DFT results

Crystal & Space group & System & Method & Remark & Result \\
\hline
SnInAl2Cu2Sc2 & Cmmm & +1.5% isotropic strain within the (100) plane & DFT-PBEsol & - & near-Fermi-level density of states (DOS, window half-width ≈ 0.2 eV) 0.449 states/eV per atom; total energy per atom referenced to zero strain 3.732 meV/atom; mean in-plane stress σ∥ (positive = tensile) 2.254 GPa \\
Bi2SmO4Cl & P4/mmm & - & PBEsol+U & - & near-Fermi-level density of states (DOS, window half-width ≈ 0.2 eV) 0.489 states/eV per atom; spin polarisation in the vicinity of the Fermi level 100 %; maximum spin magnetic moment on a single atom 5.023 μ_B \\
γ''-Ni3Nb & I4/mmm & - & TM & - & near-Fermi-level density of states (DOS, window half-width ≈ 0.2 eV) 0.413 states/eV per atom; mean Fermi speed 4.050 10⁵ m/s \\
Ba2ZnPBi & Cmc2_1 & lattice fixed to that of Ba2ZnAsBi & WC & - & near-Fermi-level density of states (DOS, window half-width ≈ 0.2 eV) 0.241 states/eV per atom \\
Sb2AsTe & R-3m & - & DFT-PBEsol & doubtful & near-Fermi-level density of states (DOS, window half-width ≈ 0.2 eV) 0.589 states/eV per atom; mean Fermi speed 10.29 10⁵ m/s \\
Ti2ZrSe6 & C2/m & - & DFT (LDA) & - & near-Fermi-level density of states (DOS, window half-width ≈ 0.2 eV) 0.246 states/eV per atom \\
InCr2C & P6_3/mmc & lattice fixed to that of V2InC & DFT-r2SCAN & - & near-Fermi-level density of states (DOS, window half-width ≈ 0.2 eV) 0.697 states/eV per atom; spin polarisation in the vicinity of the Fermi level 40.03 %; maximum spin magnetic moment on a single atom 2.442 μ_B \\
Na3Ba2Se2Te2 & I4/mmm & - & DFT-HSE06 & - & near-Fermi-level density of states (DOS, window half-width ≈ 0.2 eV) 0.396 states/eV per atom \\
Ga4Ca3Si2 & C2/m & +1% uniaxial deformation along [100] & DFT-r2SCAN & - & near-Fermi-level density of states (DOS, window half-width ≈ 0.2 eV) 0.265 states/eV per atom; total energy per atom referenced to zero strain 0.506 meV/atom; uniaxial tensile stress (negative in compression) 0.854 GPa \\
SiTe2 & I4/mcm & - & DFT (LDA) & - & near-Fermi-level density of states (DOS, window half-width ≈ 0.2 eV) 0.432 states/eV per atom \\
MnTiAs & P-62m & uud state & AM05 & doubtful: the average over energy may be far from the value at the Fermi level itself, and can even change the other way & near-Fermi-level density of states (DOS, window half-width ≈ 0.2 eV) 0.610 states/eV per atom \\
TaTlCsCl6 & P3m1 & +3% isotropic strain within the (0001) plane & TPSS & - & near-Fermi-level density of states (DOS, window half-width ≈ 0.2 eV) 1.185 states/eV per atom \\
Sc2In3P5 & R-3m & - & vdW-DF-cx & - & near-Fermi-level density of states (DOS, window half-width ≈ 0.2 eV) 0.230 states/eV per atom \\
Pb3SeTe2 & Cmmm & at 8 GPa & DFT-HSE06 & - & near-Fermi-level density of states (DOS, window half-width ≈ 0.2 eV) 0.332 states/eV per atom \\
SnTa2 & I4/mmm & - & AM05 & - & near-Fermi-level density of states (DOS, window half-width ≈ 0.2 eV) 0.452 states/eV per atom; mean Fermi speed 5.059 10⁵ m/s \\
Na6BaSb & R-3m & - & LAK & - & near-Fermi-level density of states (DOS, window half-width ≈ 0.2 eV) 0.457 states/eV per atom \\